Simulation summary

[optB88-vdW//rev-vdW-DF2] reaction Mo((CH3)3CN)2Cl2* → Mo(CH3C(CH2)(CH3)N)((CH3)3CN)Cl2* + H* on Mo(110) precovered with 3.4 C2H5 per nm², simulation cell of 1.75 nm² in the surface plane (remark: the same calculation in rev-vdW-DF2 missed its lab check on clean surfaces' barriers): transition-state energy relative to the gas-phase reactant = -3.36 eV, ΔEa,app (covered − clean), with gas-phase reference states = 1.37 eV